| Crystal | Case | Method | Remark | Charge state of lowest formation energy for E_F from E_v to E_c of 4H-SiC [e] |
|---|---|---|---|---|
| V_O near the SiO2/4H-SiC(1-100) interface | d = 3.1 Å from interface 1 into a-SiO2, local coordination 2 × Si | TASK | one site in one model; shallow levels aren't counted | 0.00 |